Simulation summary

- the gas-phase dissociative electron attachment e⁻ + Nb(NtBu)H2 → NbH2 + NtBu⁻: PBE0-D3(BJ)//ωB97X-D3(BJ) (remark: not checked against measurements) thermochemical threshold Eth(0 K) 5.29 eV
- the gas-phase dissociative electron attachment e⁻ + Hf(SiH3)Cl3 → HfCl3⁻ + SiH3: PBE0-D3(BJ)//ωB97X-D3(BJ) (remark: not checked against measurements) thermochemical threshold Eth(0 K) 1.42 eV
- the gas-phase dissociative ionization e⁻ + TaI → Ta⁺ + I + 2 e⁻: ωB97M-V//ωB97X-D3(BJ) (remark: not checked against measurements; includes a large, rough spin-orbit shift; a ground state's spin is unsure; an atom's spin-orbit lowering may be too small) thermochemical threshold Eth(0 K) 9.89 eV
- the gas-phase dissociative electron attachment e⁻ + SiMe2(NHMe) → SiMe(NHMe) + CH3⁻: CCSD(T)//ωB97X-D3(BJ) (remark: not checked against measurements) thermochemical threshold Eth(0 K) 1.91 eV
- gas-phase dipolar dissociation e⁻ + CF3CH2CHF2 → CF3CH2⁻ + CHF2⁺ + e⁻, parent molecule: 1,1,1,3,3-pentafluoropropane: CCSD(T)//ωB97X-D3(BJ) (remark: not checked against measurements) thermochemical threshold Eth(0 K) 11.32 eV
- gas-phase dissociative ionization e⁻ + Zr(iPr)(OMe)3 → Zr(iPr)(OMe)2⁺ (rearranged) + OCH3 + 2 e⁻: B2GP-PLYP-D3(BJ)//ωB97X-D3(BJ) (remark: not checked against measurements) thermochemical threshold Eth(0 K) 10.54 eV
- gas-phase electron-impact dissociative ionization MoF5(NCO) + e⁻ → NCO⁺ + MoF5 + 2e⁻: ωB97M-V//ωB97X-D3(BJ) (remark: not checked against measurements; far from the other functionals) thermochemical threshold Eth(0 K) 13.85 eV
- gas-phase dissociative electron attachment e⁻ + AlH(OMe) → AlH + OCH3⁻: ωB97M-V//ωB97X-D3(BJ) (remark: not checked against measurements) thermochemical threshold Eth(0 K) 1.77 eV
- gas-phase dissociative electron attachment e⁻ + SnMe3(dmp) → SnMe3⁻ + dmp, dmp: 3-dimethylaminopropyl: ωB97M-V//ωB97X-D3(BJ) (remark: not checked against measurements) thermochemical threshold Eth(0 K) 1.39 eV
- gas-phase dissociative ionization e⁻ + Mn(MeCp)(CO)3 → Mn(MeCp)(CO)2⁺ + CO + 2 e⁻: r²SCAN-D4//ωB97X-D3(BJ) (remark: the double hybrid and the other functionals disagree) thermochemical threshold Eth(0 K) 9.46 eV
- the gas-phase dissociative ionization e⁻ + In(SiH3)2 → In(SiH3) + SiH3⁺ + 2 e⁻: CCSD(T)//ωB97X-D3(BJ) (remark: not checked against measurements) thermochemical threshold Eth(0 K) 9.27 eV
- H⁻ + B(NH2)2⁺ ion-pair channel of gas-phase BH(NH2)2 under electron impact: B2GP-PLYP-D3(BJ)//ωB97X-D3(BJ) (remark: not checked against measurements) thermochemical threshold Eth(0 K) 9.76 eV
- gas-phase dissociative ionization e⁻ + BH3(OMe2) → BH2(OMe2)⁺ + H + 2 e⁻: ωB97M-V//ωB97X-D3(BJ) (remark: not checked against measurements) thermochemical threshold Eth(0 K) 9.29 eV
- the gas-phase dissociative ionization e⁻ + IrCp(C2H4) → Ir(C2H4)⁺ + Cp + 2 e⁻: ωB97M-V//ωB97X-D3(BJ) (remark: not checked against measurements) thermochemical threshold Eth(0 K) 11.29 eV
- gas-phase dissociative ionization e⁻ + ZrCl3(OMe) → ZrCl3⁺ + OCH3 + 2 e⁻: CCSD(T)//ωB97X-D3(BJ) (remark: not checked against measurements) thermochemical threshold Eth(0 K) 13.00 eV
- gas-phase electron-impact dissociative ionization PH2(CF3) + e⁻ → PH(CF3)⁺ (rearranged) + H + 2e⁻: CCSD(T)//ωB97X-D3(BJ) (remark: not checked against measurements) thermochemical threshold Eth(0 K) 11.90 eV
- the gas-phase dissociative electron attachment e⁻ + TaOF → TaF⁻ + O: r²SCAN-D4//ωB97X-D3(BJ) (remark: not checked against measurements) thermochemical threshold Eth(0 K) 7.50 eV
- the gas-phase dissociative electron attachment e⁻ + AlF3(NHMe2) → AlF3⁻ + HNMe2: B2GP-PLYP-D3(BJ)//ωB97X-D3(BJ) (remark: not checked against measurements) thermochemical threshold Eth(0 K) 1.03 eV
- gas-phase dissociative ionization e⁻ + GeMeF → GeF⁺ + CH3 + 2 e⁻: r²SCAN-D4//ωB97X-D3(BJ) (remark: not checked against measurements) thermochemical threshold Eth(0 K) 10.24 eV
- gas-phase dissociative ionization e⁻ + ZrMeCl3 → ZrCl3 + CH3⁺ + 2 e⁻: CCSD(T)//ωB97X-D3(BJ) (remark: not checked against measurements) thermochemical threshold Eth(0 K) 12.80 eV
- I⁻ + ZnF⁺ ion-pair channel of gas-phase ZnFI under electron impact: B2GP-PLYP-D3(BJ)//ωB97X-D3(BJ) (remark: not checked against measurements) thermochemical threshold Eth(0 K) 9.73 eV
- the gas-phase ion-pair formation e⁻ + ReO3(OH) → ReO2(OH)⁺ + O⁻ + e⁻: r²SCAN-D4//ωB97X-D3(BJ) (remark: not checked against measurements) thermochemical threshold Eth(0 K) 14.09 eV
- gas-phase dissociative electron attachment e⁻ + In(O)Me → InMe + O⁻: B2GP-PLYP-D3(BJ)//ωB97X-D3(BJ) (remark: not checked against measurements) thermochemical threshold Eth(0 K) 2.07 eV
- the gas-phase dissociative electron attachment e⁻ + GeCl(OH)3 → Ge(OH)3⁻ + Cl: ωB97M-V//ωB97X-D3(BJ) (remark: not checked against measurements) thermochemical threshold Eth(0 K) 1.55 eV